First-principles data

NiPd14Pt (Amm2)
functional: DFT-r2SCAN
nickel 3d density of states at the Fermi energy per eV per nickel atom: 0.92
palladium 4d density of states at the Fermi energy per eV per palladium atom: 1.10
platinum 5d density of states at the Fermi energy per eV per platinum atom: 1.10

tetragonal ErCo4B4 (erbium cobalt boride) (#137)
functional: DFT-r2SCAN
number of electrons in occupied 5d states per Er atom: 2.2
Er 5d-band center vs. E_F (occupied states): -3.90 eV
number of electrons in occupied 3d states per Co atom: 7.8
Co 3d-band center vs. E_F (occupied states): -2.47 eV
number of electrons in occupied 2p states per B atom: 2.6
B 2p-band center vs. E_F (occupied states): -4.63 eV

monoclinic Tl2BaNbCl8 (thallium barium niobium chloride) (#10)
functional: r2SCAN+rVV10
m*_DOS (electrons): 2.9 m₀
effective density of states at the conduction band edge at 300 K: 1.3e+20 cm⁻³
spacing of the two lowest conduction bands in the spin channel of the CBM: 0.11 eV
m_h: 36 m₀
hole density-of-states effective mass: 14 m₀
effective DOS N_v (T = 300 K): 1.3e+21 cm⁻³

orthorhombic CrAsS3 (#62)
functional: r2SCAN+rVV10
shear modulus μ: 24.3 GPa
modulus of elasticity: 59.8 GPa
Poisson ratio: 0.23
mass density: 3.81 g/cm³
modulus of hydrostatic compression: 32.0 GPa
universal elastic anisotropy index: 1.8

orthorhombic intermetallic CaGdNi2Zn (#44)
functional: DFT-r2SCAN
⟨q_Bader⟩(Ca): 1.27 e
⟨q_Bader⟩(Gd): 1.28 e
⟨q_Bader⟩(Ni): -1.02 e
⟨q_Bader⟩(Zn): -0.51 e

tetragonal La2InSb4 (lanthanum indium antimonide) (#115), 121Sb Mössbauer effect
functional: r2SCAN+rVV10
mean IS (vs. InSb): -0.19 mm/s

La5PdBi2 (Pnma)
functional: r2SCAN+rVV10
local magnetic moment on Pd: 0.05 μ_B

tetragonal intermetallic BaIr2Sn2 (#139)
functional: DFT-r2SCAN
⟨q_Bader⟩(Ba): 1.28 e
⟨q_Bader⟩(Ir): -1.15 e
⟨q_Bader⟩(Sn): 0.51 e

tetragonal Sr3Ru4O12 (strontium ruthenium oxide) (#139)
functional: DFT-r2SCAN
strontium 4d density of states at the Fermi energy per eV per strontium atom: 0.012
ruthenium 4d density of states at the Fermi energy per eV per ruthenium atom: 0.44
oxygen 2p density of states at the Fermi energy per eV per oxygen atom: 0.080

monoclinic K4V2S7 (potassium vanadium sulfide) (#12)
functional: r2SCAN+rVV10
volume: 28.1 Å³/atom

Ag8InGa2 (C2/m)
functional: DFT-r2SCAN
number of electrons in occupied 4s states per Ga atom: 1.4
Ga 4s-band center vs. E_F (occupied states): -6.35 eV
number of electrons in occupied 4p states per Ga atom: 2.5
Ga 4p-band center vs. E_F (occupied states): -3.49 eV

tetragonal intermetallic Zr5MnRu4 (#123)
functional: DFT-r2SCAN
number of electrons in occupied 4d states per Zr atom: 3.0
Zr 4d-band center vs. E_F (occupied states): -2.64 eV
number of electrons in occupied 3d states per Mn atom: 5.7
Mn 3d-band center vs. E_F (occupied states): -2.47 eV
number of electrons in occupied 4d states per Ru atom: 7.4
Ru 4d-band center vs. E_F (occupied states): -2.71 eV

Sc6GaAs2Se3 (C2/m)
functional: DFT-r2SCAN
volume: 20.6 Å³/atom

Sr2NiPtAl4 (Amm2)
functional: DFT-r2SCAN
distance between the nearest nickel and aluminum atoms: 2.44 Å
distance between the nearest platinum and aluminum atoms: 2.56 Å
distance between the nearest strontium and nickel atoms: 3.04 Å
distance between the nearest strontium and platinum atoms: 3.08 Å

monoclinic Mn2ZrF8 (manganese zirconium fluoride) (#12)
functional: r2SCAN+U
average manganese spin moment with its induced spin polarisation included: 5 μ_B

orthorhombic SrNi5P2 (strontium nickel phosphide) (#71)
functional: DFT-r2SCAN
absorption cross section per unit volume of a small sphere in water from 400 to 700 nm: 24 μm²/μm³
absorption cross section per unit volume of a small sphere in water from 700 to 1350 nm: 6.9 μm²/μm³